DFT results

* Ba4InSbO8 [Cmmm]: r2SCAN meta-GGA static εr 18.9
* NaSrP3O9 [P-1]: r2SCAN meta-GGA static εr 5.8
* K2IrF6 [P-3m1]: r²SCAN and HSE06 static εr 6.2
* diindium pentatelluride(I): r²SCAN and r²SCAN+rVV10 static εr 34.5
* In2CrF8 [C2/m]: r²SCAN+U and HSE06 static εr 6.2
* YMn3Al4O12 [Im-3]: r²SCAN+U and HSE06 static εr 18.8
* CuRhSnS4 [Imma]: r2SCAN meta-GGA static εr 13.9
* chalcopyrite GaAlAs2: r2SCAN meta-GGA static εr 11.7
* CrWF6 [R-3]: r²SCAN+U and HSE06 static εr 5.0
* MgZnO2 [Pna21]: r2SCAN meta-GGA static εr 7.0
* EuTiO3Cl [C2/m]: r²SCAN and HSE06 static εr 23.1
* Mo3Te4Se2 [P3m1]: r²SCAN and r²SCAN+rVV10 static εr 15.0
* Lu5Ru2O12 [C2/m]: r²SCAN and PBEsol+U static εr 18.3
* NiGeSe3 [C2/m]: r²SCAN and r²SCAN+rVV10 static εr 10.8
* AlW3O8 [P-1]: r²SCAN+U and PBEsol+U static εr 17.2
* Cs2CoSe2 [Ibam]: r²SCAN+rVV10 and HSE06 static εr 7.3